Computed values

compound, symmetry, method, strength per volume of all the infrared lines between 1800 and 2500 cm⁻¹ [km/mol per Å³]
CuC2N3, "Cmcm, #63", r2SCAN+rVV10, 48.53